Formula & System & Method & Remark & Lowest-energy charge state over the entire Si0.5Ge0.5 bandgap [e] \\
\hline
a regular Si-Si bond near the interface of SiO2 on Si0.5Ge0.5(001) strained to Si & 1.4 Å into the Si0.5Ge0.5 from interface 1, at a site bonded to 1 Ge + 1 O + 2 Si & HSE & one site in one model; shallow levels aren't counted & 0.00 \\
O vacancy near the HfO2/SiO2/Si0.5Ge0.5(001) interface (Si0.5Ge0.5 strained to Si) & 0.1 Å into the amorphous SiO2 from interface 1, the upper (001) face of Si0.5Ge0.5 against SiO2, at a site bonded to 2 Si & HSE & one site in one model; shallow levels aren't counted & 0.00 \\